Calculated properties

Q: What does DFT (PBEsol) give for a random distribution of Al on the Rh sublattice of RhAl (space group #221) (defect-to-lattice-site ratio 2.8:100, corresponding to 6% of the rhodium positions)?
A: The typical Rh–Rh NN distance is 2.97 angstrom, the typical d$_{NN}$(Rh→Al) is 2.56 angstrom and the typical Al–Al NN distance is 2.91 angstrom.